Q: What does r2SCAN + a Boltzmann size-effect model give for AuCu3-type Pd₃Sc ((110) top surface, current along [001], single crystal with fully diffuse surfaces) (remark: not checked against measurements; its bulk resistivity comes from a calculation that missed its lab check)?
A: The ρ(295 K) of a square wire, w = h = 5 nm is 26.9 μΩ-cm, the ρ(295 K) of a square wire, w = h = 10 nm is 18.8 μΩ-cm and the ρ(295 K) of a square wire, w = h = 20 nm is 14.8 μΩ-cm.

Task: estimate the r2SCAN + a Boltzmann size-effect model result for Pt2Mo-type VNi2 (Immm) (averaged over orientations, single crystal with fully diffuse surfaces) (remark: not checked against measurements; its bulk resistivity comes from a calculation that missed its lab check).
Answer: ρ(295 K) of a square wire, w = h = 5 nm 46.1 μΩ-cm, ρ(295 K) of a square wire, w = h = 10 nm 33.8 μΩ-cm, ρ(295 K) of a square wire, w = h = 20 nm 27.6 μΩ-cm and ρ(295 K) of a square wire, w = h = 50 nm 24.1 μΩ-cm

Task: estimate the r2SCAN + a Boltzmann size-effect model result for β-LiAl (Fd-3m) ((001) top surface, current in that plane and perpendicular to [110], single crystal with fully diffuse surfaces) (remark: not checked against measurements; its bulk resistivity comes from a calculation that missed its lab check).
Answer: ρ(295 K) of a square wire, w = h = 5 nm 120 μΩ-cm, ρ(295 K) of a square wire, w = h = 10 nm 80.9 μΩ-cm and ρ(295 K) of a square wire, w = h = 20 nm 60.0 μΩ-cm

Q: What does r2SCAN + a Boltzmann size-effect model give for Heusler LiAg2In (Fm-3m) ((110) top surface, current along [1-10], single crystal with fully diffuse surfaces) (remark: not checked against measurements; its bulk resistivity comes from a calculation that missed its lab check)?
A: The ρ(295 K) of a square wire, w = h = 5 nm is 27.3 μΩ-cm, the ρ(295 K) of a square wire, w = h = 10 nm is 17.1 μΩ-cm and the ρ(295 K) of a square wire, w = h = 20 nm is 11.9 μΩ-cm.